Simulation summary

tetragonal intermetallic Ti2IrAl8 in #123; r2SCAN; near-Fermi-level density of states (DOS, window half-width ≈ 0.4 eV): 0.428 states/eV per atom
orthorhombic RbAu2PSe4 in #23; PET-MAD-S 1.6 (machine-learned potential); formation energy from the elements: -0.45 eV/atom
orthorhombic Mg3DyY2ZnSi2 in #38; PBEsol; near-Fermi-level density of states (DOS, window half-width ≈ 0.4 eV): 0.889 states/eV per atom; spin polarization near the Fermi level: -56.41 %; largest single-site spin moment (m_max): 4.569 μ_B
hexagonal barium copper phosphide Ba2Cu6P3(10-10) in #189, 6.7 Å thick film; r2SCAN; near-Fermi-level density of states (DOS, window half-width ≈ 0.2 eV): 0.248 states/eV per atom
tetragonal cesium potassium palladium hydride CsKPdH2(110) in #107, 6.0 Å thick film; r2SCAN; specific surface energy: 0.18 J m⁻²
hexagonal Sc3Sb2Te in #194, neutral Te vacancy defect, vs. pure elements, 48 atoms/cell; HSE06 (remark: doubtful: it includes the strain energy of another functional's geometry); E_f: 4.35 eV
Pb2SnSTe2 in P3m1, (11-20) surface, 4.4 Å film; HSE06; calculated E_gap: 1.84 eV
Sn6B3O9BrCl2 in R3; HSE06; calculated E_gap: 3.60 eV
monoclinic AgCrO3F in #12; rVV10 (remark: without LO-TO splitting); highest phonon wavenumber at q = 0 (without LO–TO splitting): 932 cm-1
ZrPdAg in P63/mmc, (10-10) surface, 12.3 Å film; r2SCAN; specific surface energy: 1.86 J m⁻²
hexagonal yttrium ruthenium phosphide YRu6P4 in #187, neutral Ru-on-P antisite defect (9-fold site), simulation box of 33 atoms; HSEsol (remark: doubtful: the average over energy may be far from the value at the Fermi level itself, and can even change the other way); near-Fermi-level density of states (DOS, window half-width ≈ 0.4 eV): 0.306 states/eV per atom
trigonal In6N5As in #156, neutral N vacancy defect (site 2 of 5), vs. pure elements, 36 atoms/cell; TM (remark: doubtful: it includes the strain energy of another functional's geometry); E_f: 1.63 eV
cubic intermetallic VMnAl2(110) in #216, 8.3 Å thick film; PBEsol (remark: doubtful); net spin moment: 0.22 μB per atom
tetragonal intermetallic NbCo9Al2 in #123; r2SCAN; near-Fermi-level density of states (DOS, window half-width ≈ 0.4 eV): 0.795 states/eV per atom; spin polarization near the Fermi level: -69.70 %; largest single-site spin moment (m_max): 1.594 μ_B
tetragonal intermetallic Zr4NiCu in #124, neutral Cu-on-Zr antisite defect, simulation box of 24 atoms; HSE06; near-Fermi-level density of states (DOS, window half-width ≈ 0.4 eV): 0.805 states/eV per atom
tetragonal calcium nickel phosphide Ca2Ni3P4 in #115, neutral Ni vacancy defect (site 2 of 3), vs. pure elements, 36 atoms/cell; HSE06 (remark: doubtful: it includes the strain energy of another functional's geometry); E_f: 1.41 eV